DFT results

According to LDA, polar orthorhombic Hf$_{0.5}$Zr$_{0.5}$O$_{2}$ (space group 29) with cation-site Pb at 3.12% and compensating O vacancies on 1.56% of the O sublattice (no applied stress, random alloy modelled by one Zr$_{16}$Hf$_{15}$PbO$_{63}$ SQS, single-domain, axis convention: 1 the longest axis, 3 parallel to P on the fluorite-referenced branch) (remark: not checked against measurements) has a piezoelectric charge constant d33 of -2.9 pm/V, a piezoelectric charge constant d31 of -1.0 pm/V, a piezoelectric charge constant d32 of -3.0 pm/V, a piezoelectric charge constant d15 of -1.8 pm/V, a piezoelectric charge constant d24 of 8.3 pm/V and a substrate-clamped piezoelectric response d33,f along c of -4.31 pm/V.